DFT results

[r2SCAN meta-GGA] Ga₃AlO₆ [Pna2₁]: mass density = 5.61 g/cc, formation energy ΔEcp relative to the most competing phases = 15 meV per atom, atomization energy per atom = 5.29 eV per atom
[r²SCAN+rVV10] GaHfSbO₆ [Pna2₁], spin-unpolarized: mass density = 8.02 g/cc, atomization energy per atom = 5.80 eV per atom
[r2SCAN meta-GGA] ZnRh₂O₅ [Pnma]: mass density = 6.78 g/cc, formation energy ΔEcp relative to the most competing phases = 61 meV per atom, atomization energy per atom = 4.38 eV per atom, density of states at the Fermi energy = 0.25 per eV per atom
[r²SCAN+rVV10] Mn₄Fe₃Sb₃ [P3̄m1]: mass density = 7.11 g/cc, formation energy ΔEcp relative to the most competing phases = 69 meV per atom, atomization energy per atom = 3.78 eV per atom, density of states at the Fermi energy = 0.60 per eV per atom
[r²SCAN+rVV10] YHfSnN₃ [P1]: mass density = 7.09 g/cc, formation energy ΔEcp relative to the most competing phases = 75 meV per atom, atomization energy per atom = 6.19 eV per atom, density of states at the Fermi energy = 0.14 per eV per atom
[r2SCAN meta-GGA] AlHfVO₆ [P2₁/c]: mass density = 4.95 g/cc, formation energy ΔEcp relative to the most competing phases = 23 meV per atom, atomization energy per atom = 6.67 eV per atom
[r²SCAN+U] Li4Pb3Ni3Nb2O16 [P1]: mass density = 6.21 g/cc, formation energy ΔEcp relative to the most competing phases = 68 meV per atom
[r2SCAN meta-GGA] Fe₂Al₇Si₂ [P2₁/c]: mass density = 3.78 g/cc, formation energy ΔEcp relative to the most competing phases = 35 meV per atom, atomization energy per atom = 4.13 eV per atom, density of states at the Fermi energy = 0.24 per eV per atom
[r2SCAN meta-GGA] Ca2YSe [P4/nmm]: mass density = 3.04 g/cc, formation energy ΔEcp relative to the most competing phases = 173 meV per atom, atomization energy per atom = 3.69 eV per atom, density of states at the Fermi energy = 0.75 per eV per atom
[r²SCAN+U+rVV10] CrP2O6 [I4/mmm]: mass density = 2.49 g/cc, formation energy ΔEcp relative to the most competing phases = 175 meV per atom
[r2SCAN meta-GGA] MoMnCo₂ [Fm3̄m]: mass density = 8.81 g/cc, formation energy ΔEcp relative to the most competing phases = 47 meV per atom, atomization energy per atom = 4.64 eV per atom, density of states at the Fermi energy = 0.30 per eV per atom
[r2SCAN meta-GGA] Ag₂GaBO₄ [P1̄]: mass density = 6.06 g/cc, formation energy ΔEcp relative to the most competing phases = 76 meV per atom, atomization energy per atom = 4.74 eV per atom
[r²SCAN+U+rVV10] Ti₂O₃(NO₃)₂ [C2/m]: mass density = 2.51 g/cc
[r2SCAN meta-GGA] Tm₃Fe₄Ge₄ [Immm]: mass density = 9.02 g/cc, formation energy ΔEcp relative to the most competing phases = 26 meV per atom, density of states at the Fermi energy = 0.55 per eV per atom
[r2SCAN meta-GGA] Ti2TcO6 [P21/c]: mass density = 5.08 g/cc, formation energy ΔEcp relative to the most competing phases = 7 meV per atom, atomization energy per atom = 6.40 eV per atom
[r²SCAN+rVV10] SrBC₂ [Pnma]: mass density = 3.74 g/cc, formation energy ΔEcp relative to the most competing phases = 30 meV per atom, atomization energy per atom = 6.19 eV per atom
[r2SCAN meta-GGA] Ta₇Si [Pmmm]: mass density = 15.40 g/cc, formation energy ΔEcp relative to the most competing phases = 40 meV per atom, atomization energy per atom = 7.75 eV per atom, density of states at the Fermi energy = 0.85 per eV per atom
[r2SCAN meta-GGA] MgMoCo [P63/mmc]: mass density = 6.87 g/cc, formation energy ΔEcp relative to the most competing phases = 336 meV per atom, atomization energy per atom = 3.69 eV per atom, density of states at the Fermi energy = 0.53 per eV per atom
[r²SCAN+U] AgMoPO4F2 [C2]: mass density = 4.20 g/cc, formation energy ΔEcp relative to the most competing phases = 28 meV per atom
[r²SCAN+U] Mo2O(PO4) [I41/amd]: mass density = 4.99 g/cc, formation energy ΔEcp relative to the most competing phases = 172 meV per atom
[r2SCAN meta-GGA] Sr₃P₂Se₈ [P1]: mass density = 4.01 g/cc, atomization energy per atom = 3.67 eV per atom
[r²SCAN+rVV10] BiCu3SnS4 [Pm]: mass density = 5.76 g/cc, formation energy ΔEcp relative to the most competing phases = 65 meV per atom, atomization energy per atom = 3.74 eV per atom, density of states at the Fermi energy = 0.35 per eV per atom
[r²SCAN+rVV10] CuAu₅Se₃ [P1]: mass density = 11.46 g/cc, formation energy ΔEcp relative to the most competing phases = 27 meV per atom, atomization energy per atom = 3.53 eV per atom, density of states at the Fermi energy = 0.30 per eV per atom
[r2SCAN meta-GGA] Al2HfN3 [P63/mmc]: mass density = 6.83 g/cc, formation energy ΔEcp relative to the most competing phases = 235 meV per atom, atomization energy per atom = 6.14 eV per atom